Q: What does GGA-PBEsol give for monoclinic Rb₂HfCl₂I₄ in C2/m, #12?
A: The relative permittivity ε_r (electronic contribution, averaged over directions) is 4.019 and the static refractive index n(0) averaged over directions is 2.005.

Task: estimate the r2SCAN+D3(BJ)-ATM result for monoclinic KHI₂ in C2/c, #15.
Answer: relative permittivity ε_r (electronic contribution, averaged over directions) 3.081 and static refractive index n(0) averaged over directions 1.755

Task: estimate the r²SCAN result for monoclinic Y₂SiGeO₇ in P2₁/m, #11.
Answer: relative permittivity ε_r (electronic contribution, averaged over directions) 3.238 and static refractive index n(0) averaged over directions 1.799

Task: estimate the r²SCAN result for GaBr2I in P63/mmc (-1% biaxial strain in the (11-20) plane).
Answer: relative permittivity ε_r (electronic contribution, averaged over directions) 4.672 and static refractive index n(0) averaged over directions 2.162

Task: estimate the N12 result for monoclinic Be₂Si₂P₃Bi in C2, #5 (remark: doubtful).
Answer: relative permittivity ε_r (electronic contribution, averaged over directions) 11.86 and static refractive index n(0) averaged over directions 3.443

Task: estimate the GGA-PBEsol result for monoclinic LaY₃Pd₄O₁₀ in Pm, #6 ((001) in-plane biaxial strain of +2.4%) (remark: doubtful).
Answer: relative permittivity ε_r (electronic contribution, averaged over directions) 7.608 and static refractive index n(0) averaged over directions 2.758

Task: estimate the GGA-PBEsol result for orthorhombic Al₃P₂As in Pmn2₁, #31 (remark: doubtful).
Answer: relative permittivity ε_r (electronic contribution, averaged over directions) 8.738 and static refractive index n(0) averaged over directions 2.956

Task: estimate the GGA-PBEsol result for BaSr5O6 in P-62m.
Answer: relative permittivity ε_r (electronic contribution, averaged over directions) 4.127, static refractive index n(0) averaged over directions 2.031 and double refraction (n_e − n_o) 0.049

Q: What does GGA-PBEsol give for Tl2BaSn2Te4 in C2/m (remark: doubtful)?
A: The relative permittivity ε_r (electronic contribution, averaged over directions) is 17.86 and the static refractive index n(0) averaged over directions is 4.226.

Task: estimate the GGA-PBEsol result for monoclinic BaSr₃Li₃AgAs₄ in Cm, #8 (remark: doubtful).
Answer: relative permittivity ε_r (electronic contribution, averaged over directions) 10.28 and static refractive index n(0) averaged over directions 3.207

Task: estimate the SOGGA result for hexagonal BiTeF in P6₃mc, #186 ((0001) in-plane biaxial strain of -2%).
Answer: relative permittivity ε_r (electronic contribution, averaged over directions) 9.411 and static refractive index n(0) averaged over directions 3.068

Task: estimate the GGA-PBEsol result for triclinic Mg₃ZnSi₄As₈ in P1, #1 (remark: doubtful).
Answer: relative permittivity ε_r (electronic contribution, averaged over directions) 10.82 and static refractive index n(0) averaged over directions 3.289